DFT results

Formula, System, Functional, Remark, Isotropic HFCC of magnesium-25 [MHz], Axial component b of the ²⁵Mg hyperfine tensor (A∥ = A_iso + 2b) [MHz]
baddeleyite-type HfO₂, "Mg_Hf–Ta_Hf complex, charge -2, spin 1/2, about C1 symmetry, nucleus: Mg with 6 O at 2.04 to 2.26 Å, part of the defect, 3.15 Å from the atom with the most spin", PBEsol on HSE06 geometries, the isotropic part lacks core polarization, -0.84, -0.12